Simulation summary

Within r2SCAN+D3(BJ)-ATM, RbLiGeF6 (space group P312) (fixed CsLiGeF6 cell) is found to have a calculated bandgap energy of 7.0 eV.
Ba2IrZnN (space group P4/mmm) was studied in HISS, where its density of states within about 0.2 eV of the Fermi energy equals 0.406 states/eV per atom.
Within DFT-r2SCAN, Sc2YN3 (space group Cmcm) is found to have a frequency of the lowest Γ-point optical mode (negative values denote imaginary frequencies) of 124.6 cm⁻¹, an average lattice thermal conductivity at 300 K of 9.101 W m-1 K-1 and an orientation-averaged phonon thermal conductivity at 300 K for isotopically pure material of 9.102 W m-1 K-1.
ZrSi2CGe2 (space group Imm2) was studied in PET-MAD-S 1.6 (machine-learned potential) (remark: without LO-TO splitting), where its highest phonon wavenumber at q = 0 (without LO–TO splitting) equals 691 cm⁻¹.
NiCu2 (space group C2/m) was studied in DFT-r2SCAN, where its mean bond length between the Ni site and its 12 nearest neighbours equals 2.497 Å.
CdZn4Se4Te (space group R3m) was studied in DFT (LDA), where its V/N equals 24 A^3/atom.
PtCd2 (space group Cmcm) was studied in rSCAN, where its calculated bandgap energy equals 0.0 eV.
Within rVV10, PdPtS4Cl4 (space group P-1) is found to have a V/N of 21 A^3/atom.